{"formula": "CaRu₂S₆", "sg": "No. 162", "xc": "PBEsol+DMFT", "calculated band-gap energy [eV]": 0.28}
{"formula": "Na₂RaSnSe₄", "sg": "No. 121", "xc": "PBEsol", "calculated band-gap energy [eV]": 1.71}